[transition-state theory on r2SCAN+rVV10 (no better than guessing on published processes)] bare Mo(110) versus amorphous HfO2 with 6.7 OH per nm², initial uptake of tetrakis(dimethylamido)hafnium after the inhibitor butanal (100 Pa; a layer with a one-molecule gap in each cell wherever it stays), precursor at 10 Pa (remark: this method missed its lab check on sticking probabilities; first steps on ideal surfaces, not a film's selectivity; one patch of a glass that a learned potential made; this approach missed its lab check on selectivity; uptake on HfO2 is rough; uptake on Mo(110) may be too high): log10(R_Mo(110)/R_HfO2) for uptake at 150 °C = -25.6, log10(R_Mo(110)/R_HfO2) for uptake at 250 °C = -22.6, log10(R_Mo(110)/R_HfO2) for uptake at 350 °C = -20.6